{"formula": "La₁₇ScZn₁₈Si₁₈", "sg": "No. 189", "xc": "r²SCAN", "computed energy band gap [eV]": 0.00}
{"formula": "LiMgSn₂Ta₃WO₁₆", "sg": "No. 113", "xc": "HSE", "computed minimum vertical gap between the valence and conduction bands [eV]": 4.06}
{"formula": "YRu5Al7", "sg": "Imm2", "case": "(001) surface", "xc": "GGA-PBEsol", "γ_surf [J/m^2]": 1.81}
{"formula": "Li2Cr2O7", "sg": "P-1", "xc": "r2SCAN+rVV10", "computed energy band gap [eV]": 2.62}
{"formula": "Bi₂WO₆ (bismuth tungsten oxide)", "sg": "No. 13", "xc": "HSE", "computed energy band gap [eV]": 3.60}
{"formula": "RbYSiS4", "sg": "P21", "xc": "HSE", "computed energy band gap [eV]": 3.92}
{"formula": "Mg₄Zn₄P₁₂ON₂₄", "sg": "No. 8", "xc": "HSE", "computed minimum vertical gap between the valence and conduction bands [eV]": 3.83}
{"formula": "Ba₃Ca₂As₂Te₂", "sg": "No. 166", "xc": "HSE", "computed minimum vertical gap between the valence and conduction bands [eV]": 2.29, "computed fundamental gap including spin–orbit effects [eV]": 1.98}